At the HSE06+D3(BJ) level, Cl5HSi2 (P2_1/c) (at 1.5 GPa) shows a calculated energy gap of 5.9 eV.